Simulation summary

an O vacancy with added 2 F near the interface of orthorhombic HfO2(100) on amorphous SiO2, 0.3 Å into the orthorhombic HfO2 from interface 1 by HSE06 (remark: one site in one model; a metastable level; this method missed its lab check) -> ε(+1/0) − E$_{VBM}$ (orthorhombic HfO$_{2}$) 1.16 eV